Crystal, Symmetry, Functional, Remark, "Energy of mixing ΔE_mix (reference states: Rh3P2 and Rh3As2, both in space group P-4m2) [meV atom⁻¹]"
orthorhombic Rh6AsP3, Fmm2, vdW-DF-cx, doubtful: it includes the strain energy of another functional's geometry, -1.141